Simulation summary

According to r2SCAN+rVV10, the band of the antisymmetric N-H stretch of hydrogen-bonded NH2 bonded to Si (the lower in wavenumber of 2 such; 3 modes per cell) at the reacting site after the step N-MoF5* + N2H4 → N-MoF4(NHNH2)* + HF (earlier: MoF6 binds at N-H and loses F as HF; one surface proton had also moved) on β-Si3N4(0001) (NH2: 6.0 nm⁻², NH: 6.0 nm⁻²) (1.5 nm² cell) (remark: such values missed their lab check in r2SCAN+rVV10; the product may have lower forms) has a lower end of the band's harmonic frequency range of 3556 cm^-1 and a highest harmonic frequency in the band of 3575 cm^-1.
At the r2SCAN+rVV10 level, the band of the antisymmetric Si-H stretch of SiH3 bonded to Ge (2 modes per cell) at the reacting site after the step SiH4(g) → SiH3* + H* (at neighbouring atoms of two dimers in one row (bare Si and bare Ge)) on clean, 2×1-reconstructed (001) face of silicon (2.4 nm² cell) (remark: the product may have lower forms) shows a lower end of the band's harmonic frequency range of 2224 cm^-1 and a highest harmonic frequency in the band of 2231 cm^-1.
At the r2SCAN+rVV10 level, the band of the umbrella of CH3 bonded to C (mixed with the wag of CH2 bonded to C and N; 3 modes per cell) at the reacting site after the step O-H* + Hf(NEtMe)4 → O-Hf(NEtMe)3* + HNEtMe on Q³ α-cristobalite SiO2(101) surface (4.9 SiOH nm⁻²) (1.6 nm² cell) (remark: such values missed their lab check in r2SCAN+rVV10; the product may have lower forms) shows a lower end of the band's harmonic frequency range of 1372 cm^-1 and a highest harmonic frequency in the band of 1395 cm^-1.